Calculated properties

Formula  Space group  Case  Functional  Remark  Formation energy [eV/atom]  measured
trigonal LaAlO3  P3m1  -  GGA-PBE  doubtful: it includes the strain energy of another functional's geometry  -2.64  La2Al2O6 (R-3c): formation enthalpy -3588 kJ/mol (298 K)
MoAg  Cmmm  -  PET-OMAD-S (machine-learned potential)  -  0.47  -
tetragonal Ca2In2O5  I4/mmm  -  r2SCAN meta-GGA  -  -1.93  -
In5NP3As  Cc  Cc order with 42% unlike pairs  PBE+D3(BJ)  -  -0.09  -
hexagonal AlC  P63/mmc  -  r2SCAN meta-GGA  -  0.33  -
orthorhombic CrMnS4  Cmmm  -  GGA-PBE  not the ground state  -0.39  -
monoclinic LaGe2TaO6  C2/m  -  MACE-MPA-0 (machine-learned potential)  -  -2.36  -
trigonal TaWMo2N4  P3m1  -  PW91  doubtful: it includes the strain energy of another functional's geometry  -0.29  -
KPCO  R3m  -  DFT-LDA  -  -0.60  -
Pb3CdSe4  R-3m  -  GGA-PBE  -  -0.54  -
Y3Sc4N7  R3m  -  r2SCAN meta-GGA  -  -2.04  -
cubic ordered Al0.5In0.5Sb  F-43m  -  PBE+D3  -  -0.14  -
HfSn2SiO8  Cmm2  -  GGA-PBEsol  -  -2.42  -
orthorhombic ordered Mg0.5Hg0.5O  Amm2  -  DFT-LDA  doubtful: it includes the strain energy of another functional's geometry  -1.69  -
trigonal ordered PtS0.5Se1.5  P3m1  -  r2SCAN meta-GGA  doubtful: it includes the strain energy of another functional's geometry  -0.41  -
cubic AgCuCoSn  F-43m  -  GGA-PBEsol  -  0.17  -
trigonal Hf3Mo2CrN6  P3m1  -  GGA-PBE  not the ground state; doubtful: it includes the strain energy of another functional's geometry  -0.84  -
zincblende Si0.5Ge0.5  -  -  GGA-PBE  -  0.03  -
Mo2SSe3  P3m1  -  rev-vdW-DF2  -  -0.76  -
Cd3Mg3S5Se  Pmm2  -  SevenNet-0 (machine-learned potential)  -  -0.92  -
trigonal HfSiGe2  P3m1  -  DFT-LDA  doubtful: it includes the strain energy of another functional's geometry  0.39  -
orthorhombic Ag5CuBi2  Pmm2  -  GGA-PBEsol  -  0.09  -
orthorhombic Sr2InSbS6  Pmm2  -  GGA-PBE  doubtful: it includes the strain energy of another functional's geometry  -0.88  -
orthorhombic CaCl2  Pnnm  -  DFT-LDA  -  -2.63  formation enthalpy -795.8 kJ/mol